Calculated properties

compound  system  method  remark  result
addition channel of the gas-phase MoOCl<sub>3</sub> + CH<sub>3</sub>OH reaction leading to Mo(CH<sub>3</sub>O)(OH)Cl<sub>3</sub>  -  transition-state theory with Eckart tunneling on PW6B95-D3(BJ)//ωB97X-D3(BJ)  not checked against measurements; may be far slower at low pressure  log10 of the rate constant in cm³ molecule⁻¹ s⁻¹ (100 °C, high-pressure limit) -23.3; log10 of the rate constant in cm³ molecule⁻¹ s⁻¹ (200 °C, high-pressure limit) -21.8; log10 of the rate constant in cm³ molecule⁻¹ s⁻¹ (300 °C, high-pressure limit) -20.6; log10 of the rate constant in cm³ molecule⁻¹ s⁻¹ (400 °C, high-pressure limit) -19.7
ZnCl + HCl abstraction channel of the gas-phase H + ZnCl<sub>2</sub> reaction  -  transition-state theory with Eckart tunneling on ωB97M-V//ωB97X-D3(BJ)  -  log10 of the rate constant in cm³ molecule⁻¹ s⁻¹ (100 °C, high-pressure limit) -13.9; log10 of the rate constant in cm³ molecule⁻¹ s⁻¹ (200 °C, high-pressure limit) -13.0; log10 of the rate constant in cm³ molecule⁻¹ s⁻¹ (300 °C, high-pressure limit) -12.4; log10 of the rate constant in cm³ molecule⁻¹ s⁻¹ (400 °C, high-pressure limit) -12.0
gas-phase reaction HCl + Si(OSiH3)3 → H + SiCl(OSiH3)3  second reactant: a molecular model of an E′ centre, which is a threefold Si with an unpaired electron; surface modeled: silica  transition-state theory with Eckart tunneling on PW6B95-D3(BJ)//ωB97X-D3(BJ)  not checked against measurements  log10 of the rate constant in cm³ molecule⁻¹ s⁻¹ (100 °C, high-pressure limit) -17.9; log10 of the rate constant in cm³ molecule⁻¹ s⁻¹ (200 °C, high-pressure limit) -16.9; log10 of the rate constant in cm³ molecule⁻¹ s⁻¹ (300 °C, high-pressure limit) -16.2; log10 of the rate constant in cm³ molecule⁻¹ s⁻¹ (400 °C, high-pressure limit) -15.7
gas-phase reaction Hf(CH3O)3Cp + SiH(OSiH3)3 → Hf(Si(OSiH3)3)(CH3O)2Cp + CH3OH  second reactant: a molecular model of a hydride; surface modeled: silica  transition-state theory with Eckart tunneling on PBE0-D3(BJ)//ωB97X-D3(BJ)  not checked against measurements  log10 of the rate constant in cm³ molecule⁻¹ s⁻¹ (100 °C, high-pressure limit) -36.5; log10 of the rate constant in cm³ molecule⁻¹ s⁻¹ (200 °C, high-pressure limit) -32.4; log10 of the rate constant in cm³ molecule⁻¹ s⁻¹ (300 °C, high-pressure limit) -29.6; log10 of the rate constant in cm³ molecule⁻¹ s⁻¹ (400 °C, high-pressure limit) -27.7
SiH(CH<sub>3</sub>)<sub>3</sub> + SiH<sub>4</sub> → CH<sub>3</sub>SiH(CH<sub>3</sub>)SiH<sub>3</sub> + CH<sub>4</sub> (silylation, gas phase)  -  transition-state theory with Eckart tunneling on r²SCAN-D4//ωB97X-D3(BJ)  not checked against measurements  log10 of the rate constant in cm³ molecule⁻¹ s⁻¹ (100 °C, high-pressure limit) -53.4; log10 of the rate constant in cm³ molecule⁻¹ s⁻¹ (200 °C, high-pressure limit) -44.8; log10 of the rate constant in cm³ molecule⁻¹ s⁻¹ (300 °C, high-pressure limit) -39.2; log10 of the rate constant in cm³ molecule⁻¹ s⁻¹ (400 °C, high-pressure limit) -35.1
gas-phase reaction SiCl(CH3)3 + Si(OH)(OSiH3)3 → Si(OH)(CH3)3 + SiCl(OSiH3)3  second reactant: a molecular model of a lone silanol; surface modeled: silica  transition-state theory with Eckart tunneling on PW6B95-D3(BJ)//ωB97X-D3(BJ)  not checked against measurements; a lower saddle may exist  log10 of the rate constant in cm³ molecule⁻¹ s⁻¹ (100 °C, high-pressure limit) -30.3; log10 of the rate constant in cm³ molecule⁻¹ s⁻¹ (200 °C, high-pressure limit) -27.6; log10 of the rate constant in cm³ molecule⁻¹ s⁻¹ (300 °C, high-pressure limit) -25.7; log10 of the rate constant in cm³ molecule⁻¹ s⁻¹ (400 °C, high-pressure limit) -24.4
gas-phase reaction of Ir(acac)(CO)<sub>2</sub> with SiH<sub>2</sub>Cl<sub>2</sub> to give IrCl(CO)<sub>2</sub> and SiH<sub>2</sub>ClOC(CH<sub>3</sub>)(CHC(CH<sub>3</sub>)(O)) by ligand exchange  acac: acetylacetonate  transition-state theory with Eckart tunneling on PBE0-D3(BJ)//ωB97X-D3(BJ)  not checked against measurements  log10 of the rate constant in cm³ molecule⁻¹ s⁻¹ (100 °C, high-pressure limit) -27.3; log10 of the rate constant in cm³ molecule⁻¹ s⁻¹ (200 °C, high-pressure limit) -24.7; log10 of the rate constant in cm³ molecule⁻¹ s⁻¹ (300 °C, high-pressure limit) -23.0; log10 of the rate constant in cm³ molecule⁻¹ s⁻¹ (400 °C, high-pressure limit) -21.8
gas-phase reaction Si(CH3)2(N(CH3)2)2 + cyclo[NHSiH2NHSiH2] → Si(CH3)2(N(CH3)2)(cyclo[NSiH2NHSiH2]) + HN(CH3)2  second reactant: a molecular model of a silazane ring of two Si; surface modeled: silicon nitride  transition-state theory with Eckart tunneling on PBE0-D3(BJ)//ωB97X-D3(BJ)  not checked against measurements; a structure keeps a stray imaginary mode  log10 of the rate constant in cm³ molecule⁻¹ s⁻¹ (100 °C, high-pressure limit) -31.3; log10 of the rate constant in cm³ molecule⁻¹ s⁻¹ (200 °C, high-pressure limit) -28.1; log10 of the rate constant in cm³ molecule⁻¹ s⁻¹ (300 °C, high-pressure limit) -26.0; log10 of the rate constant in cm³ molecule⁻¹ s⁻¹ (400 °C, high-pressure limit) -24.5
gas-phase ligand exchange MoH2Cp2 + AlCl3 → MoH2CpCl + AlCpCl2  -  transition-state theory with Eckart tunneling on r²SCAN-D4//ωB97X-D3(BJ)  not checked against measurements; the pair may be trapped as a complex  log10 of the rate constant in cm³ molecule⁻¹ s⁻¹ (100 °C, high-pressure limit) -30.5; log10 of the rate constant in cm³ molecule⁻¹ s⁻¹ (200 °C, high-pressure limit) -25.7; log10 of the rate constant in cm³ molecule⁻¹ s⁻¹ (300 °C, high-pressure limit) -23.3; log10 of the rate constant in cm³ molecule⁻¹ s⁻¹ (400 °C, high-pressure limit) -21.9
gas-phase reaction CoCp(CO)2 + SiH(NH2)3 → CoH(CO)2 + Si(NH2)3(cyclo[CHCHCHCHCH])  second reactant: a molecular model of a hydride on nitride; surface modeled: silicon nitride  transition-state theory with Eckart tunneling on ωB97M-V//ωB97X-D3(BJ)  not checked against measurements; another of the model's groups binds in the highest saddle, which may lie too low; needs a change of spin, so may be far slower  log10 of the rate constant in cm³ molecule⁻¹ s⁻¹ (100 °C, triplet path, high-pressure limit) -32.0; log10 of the rate constant in cm³ molecule⁻¹ s⁻¹ (200 °C, triplet path, high-pressure limit) -28.3; log10 of the rate constant in cm³ molecule⁻¹ s⁻¹ (300 °C, triplet path, high-pressure limit) -26.0; log10 of the rate constant in cm³ molecule⁻¹ s⁻¹ (400 °C, triplet path, high-pressure limit) -24.4
gas-phase reaction Ru(C2H5)Cp(CO)2 + Si(NH2)4 → Ru(NHSi(NH2)3)Cp(CO)2 + C2H6  second reactant: a molecular model of an amino group; surface modeled: silicon nitride  transition-state theory with Eckart tunneling on PW6B95-D3(BJ)//ωB97X-D3(BJ)  not checked against measurements; another of the model's groups binds in the highest saddle, which may lie too low  log10 of the rate constant in cm³ molecule⁻¹ s⁻¹ (100 °C, high-pressure limit) -38.8; log10 of the rate constant in cm³ molecule⁻¹ s⁻¹ (200 °C, high-pressure limit) -34.2; log10 of the rate constant in cm³ molecule⁻¹ s⁻¹ (300 °C, high-pressure limit) -31.1; log10 of the rate constant in cm³ molecule⁻¹ s⁻¹ (400 °C, high-pressure limit) -28.9
ligand redistribution ReF<sub>6</sub>(g) + Al(CH<sub>3</sub>)<sub>3</sub>(g) → Re(CH<sub>3</sub>)F<sub>5</sub>(g) + Al(CH<sub>3</sub>)<sub>2</sub>F(g)  -  transition-state theory with Eckart tunneling on PBE0-D3(BJ)//ωB97X-D3(BJ)  not checked against measurements; strong spin-orbit coupling is left out  log10 of the rate constant in cm³ molecule⁻¹ s⁻¹ (100 °C, high-pressure limit) -18.1; log10 of the rate constant in cm³ molecule⁻¹ s⁻¹ (200 °C, high-pressure limit) -17.4; log10 of the rate constant in cm³ molecule⁻¹ s⁻¹ (300 °C, high-pressure limit) -16.9; log10 of the rate constant in cm³ molecule⁻¹ s⁻¹ (400 °C, high-pressure limit) -16.6
SiF<sub>3</sub> + H<sub>2</sub> abstraction channel of the gas-phase H + SiHF<sub>3</sub> reaction  -  transition-state theory with Eckart tunneling on ωB97M-V//ωB97X-D3(BJ)  -  log10 of the rate constant in cm³ molecule⁻¹ s⁻¹ (100 °C, high-pressure limit) -14.5; log10 of the rate constant in cm³ molecule⁻¹ s⁻¹ (200 °C, high-pressure limit) -13.6; log10 of the rate constant in cm³ molecule⁻¹ s⁻¹ (300 °C, high-pressure limit) -13.0; log10 of the rate constant in cm³ molecule⁻¹ s⁻¹ (400 °C, high-pressure limit) -12.6
gas-phase formation of ZnClI and HCl from ZnCl<sub>2</sub> and HI by protonolysis  -  transition-state theory with Eckart tunneling on PW6B95-D3(BJ)//ωB97X-D3(BJ)  the same calculation in ωB97M-V missed its lab check on rates  log10 of the rate constant in cm³ molecule⁻¹ s⁻¹ (100 °C, high-pressure limit) -12.1; log10 of the rate constant in cm³ molecule⁻¹ s⁻¹ (200 °C, high-pressure limit) -12.0; log10 of the rate constant in cm³ molecule⁻¹ s⁻¹ (300 °C, high-pressure limit) -12.0; log10 of the rate constant in cm³ molecule⁻¹ s⁻¹ (400 °C, high-pressure limit) -11.9
gas-phase reaction MoO2Br2 + HOSiH2OSiH2OH → MoO(OSiH2OSiH2OH)(OH)Br2  path: proton relay through the neighboring OH; second reactant: a molecular model of a pair of neighbouring silanols; surface modeled: silica  transition-state theory with Eckart tunneling on PBE0-D3(BJ)//ωB97X-D3(BJ)  not checked against measurements; the direct proton transfer may be lower  log10 of the rate constant in cm³ molecule⁻¹ s⁻¹ (100 °C, high-pressure limit) -22.1; log10 of the rate constant in cm³ molecule⁻¹ s⁻¹ (200 °C, high-pressure limit) -21.1; log10 of the rate constant in cm³ molecule⁻¹ s⁻¹ (300 °C, high-pressure limit) -20.4; log10 of the rate constant in cm³ molecule⁻¹ s⁻¹ (400 °C, high-pressure limit) -19.9
the gas-phase insertion GeCl4 + SiF2 → GeCl3SiClF2  -  transition-state theory with Eckart tunneling on r²SCAN-D4//ωB97X-D3(BJ)  the same calculation in ωB97M-V missed its lab check on rates; may be far slower at low pressure  log10 of the rate constant in cm³ molecule⁻¹ s⁻¹ (100 °C, high-pressure limit) -18.4; log10 of the rate constant in cm³ molecule⁻¹ s⁻¹ (200 °C, high-pressure limit) -17.5; log10 of the rate constant in cm³ molecule⁻¹ s⁻¹ (300 °C, high-pressure limit) -16.9; log10 of the rate constant in cm³ molecule⁻¹ s⁻¹ (400 °C, high-pressure limit) -16.4
addition channel of the gas-phase MoO<sub>2</sub>Br<sub>2</sub> + Si<sub>2</sub>H<sub>6</sub> reaction leading to MoO(SiH<sub>3</sub>O)(SiH<sub>3</sub>)Br<sub>2</sub>  -  transition-state theory with Eckart tunneling on CCSD(T)//ωB97X-D3(BJ)  not checked against measurements; may be far slower at low pressure; its basis overbinds saddles with such heavy atoms, so the barrier is probably too low  log10 of the rate constant in cm³ molecule⁻¹ s⁻¹ (100 °C, high-pressure limit) -35.3; log10 of the rate constant in cm³ molecule⁻¹ s⁻¹ (200 °C, high-pressure limit) -31.0; log10 of the rate constant in cm³ molecule⁻¹ s⁻¹ (300 °C, high-pressure limit) -28.2; log10 of the rate constant in cm³ molecule⁻¹ s⁻¹ (400 °C, high-pressure limit) -26.2
gas-phase protolysis Pt(MeCp)(CH3)3 + H2O2 → Pt(MeCp)(CH3)2(OOH) + CH4  -  transition-state theory with Eckart tunneling on ωB97M-V//ωB97X-D3(BJ)  this method missed its lab check on rates  log10 of the rate constant in cm³ molecule⁻¹ s⁻¹ (100 °C, high-pressure limit) -38.0; log10 of the rate constant in cm³ molecule⁻¹ s⁻¹ (200 °C, high-pressure limit) -33.2; log10 of the rate constant in cm³ molecule⁻¹ s⁻¹ (300 °C, high-pressure limit) -30.0; log10 of the rate constant in cm³ molecule⁻¹ s⁻¹ (400 °C, high-pressure limit) -27.7
gas-phase formation of SiHCl<sub>2</sub>N(CH<sub>3</sub>)<sub>2</sub> and H<sub>2</sub> from SiH<sub>2</sub>Cl<sub>2</sub> and HN(CH<sub>3</sub>)<sub>2</sub> by protonolysis  -  transition-state theory with Eckart tunneling on r²SCAN-D4//ωB97X-D3(BJ)  the same calculation in ωB97M-V missed its lab check on rates  log10 of the rate constant in cm³ molecule⁻¹ s⁻¹ (100 °C, high-pressure limit) -28.0; log10 of the rate constant in cm³ molecule⁻¹ s⁻¹ (200 °C, high-pressure limit) -25.3; log10 of the rate constant in cm³ molecule⁻¹ s⁻¹ (300 °C, high-pressure limit) -23.5; log10 of the rate constant in cm³ molecule⁻¹ s⁻¹ (400 °C, high-pressure limit) -22.1
SiH(CH<sub>2</sub>)(CH<sub>3</sub>)<sub>2</sub> + OH abstraction channel of the gas-phase O + SiH(CH<sub>3</sub>)<sub>3</sub> reaction  -  transition-state theory with Eckart tunneling on PW6B95-D3(BJ)//ωB97X-D3(BJ)  -  log10 of the rate constant in cm³ molecule⁻¹ s⁻¹ (100 °C, high-pressure limit) -12.7; log10 of the rate constant in cm³ molecule⁻¹ s⁻¹ (200 °C, high-pressure limit) -12.5; log10 of the rate constant in cm³ molecule⁻¹ s⁻¹ (300 °C, high-pressure limit) -12.3; log10 of the rate constant in cm³ molecule⁻¹ s⁻¹ (400 °C, high-pressure limit) -12.2
gas-phase ligand exchange Ru(Me-amd)2(CO)2 + AlH3 → RuH(Me-amd)(CO)2 + AlH2(Me-amd)  Me-amd: N,N'-dimethylacetamidinate  transition-state theory with Eckart tunneling on ωB97M-V//ωB97X-D3(BJ)  not checked against measurements; in ωB97M-V at 300 °C it's limited by collisions, so only an upper bound; one step's saddle wasn't found in DFT; overstated, as the saddle lies below the reactants  log10 of the rate constant in cm³ molecule⁻¹ s⁻¹ (100 °C, high-pressure limit) -9.4; log10 of the rate constant in cm³ molecule⁻¹ s⁻¹ (200 °C, high-pressure limit) -9.3; log10 of the rate constant in cm³ molecule⁻¹ s⁻¹ (300 °C, high-pressure limit) -9.3; log10 of the rate constant in cm³ molecule⁻¹ s⁻¹ (400 °C, high-pressure limit) -9.3
gas-phase formation of SiClF3 and AlCl2F from SiF4 and AlCl3 via ligand exchange  -  transition-state theory with Eckart tunneling on CCSD(T)//ωB97X-D3(BJ)  not checked against measurements  log10 of the rate constant in cm³ molecule⁻¹ s⁻¹ (100 °C, high-pressure limit) -19.4; log10 of the rate constant in cm³ molecule⁻¹ s⁻¹ (200 °C, high-pressure limit) -18.3; log10 of the rate constant in cm³ molecule⁻¹ s⁻¹ (300 °C, high-pressure limit) -17.6; log10 of the rate constant in cm³ molecule⁻¹ s⁻¹ (400 °C, high-pressure limit) -17.0
the gas-phase protolysis SiH(CH3)3 + HCOOH → SiH(CH3)2(OCHO) + CH4  -  transition-state theory with Eckart tunneling on PBE0-D3(BJ)//ωB97X-D3(BJ)  the same calculation in ωB97M-V missed its lab check on rates  log10 of the rate constant in cm³ molecule⁻¹ s⁻¹ (100 °C, high-pressure limit) -35.6; log10 of the rate constant in cm³ molecule⁻¹ s⁻¹ (200 °C, high-pressure limit) -31.3; log10 of the rate constant in cm³ molecule⁻¹ s⁻¹ (300 °C, high-pressure limit) -28.4; log10 of the rate constant in cm³ molecule⁻¹ s⁻¹ (400 °C, high-pressure limit) -26.3
ligand redistribution GaF<sub>3</sub>(g) + AlH<sub>3</sub>(g) → GaHF<sub>2</sub>(g) + AlH<sub>2</sub>F(g)  -  transition-state theory with Eckart tunneling on PW6B95-D3(BJ)//ωB97X-D3(BJ)  not checked against measurements; in ωB97M-V at 300 °C it's limited by collisions, so only an upper bound; overstated, as the saddle lies below the reactants; the pair may be trapped as a complex  log10 of the rate constant in cm³ molecule⁻¹ s⁻¹ (100 °C, high-pressure limit) -9.3; log10 of the rate constant in cm³ molecule⁻¹ s⁻¹ (200 °C, high-pressure limit) -9.3; log10 of the rate constant in cm³ molecule⁻¹ s⁻¹ (300 °C, high-pressure limit) -9.3; log10 of the rate constant in cm³ molecule⁻¹ s⁻¹ (400 °C, high-pressure limit) -9.2